First-principles data

According to r2SCAN, an O atom (bonded to 2 In and 1 Ga; 3.79 Å from the defect) at an O vacancy holding two H (charge +2; as one H on metal and a hydroxyl; the missing O was bonded to 1 Ga and 2 Zn; nearest metals Ga at 1.9 Å, Zn at 2.0 Å, Zn at 2.5 Å, Ga at 3.3 Å and Zn at 3.4 Å) in amorphous In-Ga-Zn oxide (In:Ga:Zn = 1:1:2) (remark: not checked against measurements; a learned potential made the glass; without the cell's charged background, about 0.2 eV higher per unit of positive charge; with the core hole its sign may differ) has an initial-state oxygen 1s core-electron binding energy minus its mean value in the film without defects of -0.02 eV and an initial-state chemical shift of the O 1s XPS binding energy from the same atom's defect-free value of 0.09 eV.
According to r2SCAN, an O atom (bonded to 1 In and 2 Ga; 3.39 Å from the defect) at an O vacancy holding one H (charge +1; as H on metal; the missing O was bonded to 4 Ga; nearest metals Ga at 1.9 Å, Ga at 2.1 Å, Ga at 2.5 Å, Ga at 2.7 Å and Ga at 3.0 Å) in a-InGaO (In:Ga = 1:5) (remark: not checked against measurements; a learned potential made the glass; the structure isn't a minimum in HSE06; includes a lasting rearrangement of the glass; without the cell's charged background, about 0.2 eV higher per unit of positive charge; with the core hole its sign may differ) has an initial-state oxygen 1s core-electron binding energy minus its mean value in the film without defects of 0.22 eV and an initial-state chemical shift of the O 1s XPS binding energy from the same atom's defect-free value of 0.09 eV.